| Crystal | System | Method | Remark | 200 eV total electron ionisation (EI) cross-section [Å²] | 500 eV total electron ionisation (EI) cross-section [Å²] | 1000 eV total electron ionisation (EI) cross-section [Å²] |
|---|---|---|---|---|---|---|
| gaseous MoO2F2 | name: difluorodioxomolybdenum | binary-encounter-Bethe (BEB) theory on G0W0 levels//ωB97X-D3(BJ) | not checked against measurements | 8.20 | 5.34 | 3.38 |
| gaseous CF3OO | name: trifluoromethylperoxyl radical | binary-encounter-Bethe (BEB) theory on G0W0 levels//ωB97X-D3(BJ) | not checked against measurements | 7.08 | 4.73 | 3.03 |
| gaseous CoOF2 | name: difluorooxocobalt | binary-encounter-Bethe (BEB) theory on G0W0 levels//ωB97X-D3(BJ) | not checked against measurements | 6.60 | 4.57 | 2.98 |
| gaseous SnF(OH)3 | name: fluorotrihydroxotin | binary-encounter-Bethe (BEB) theory on G0W0 levels//ωB97X-D3(BJ) | not checked against measurements | 8.74 | 5.47 | 3.41 |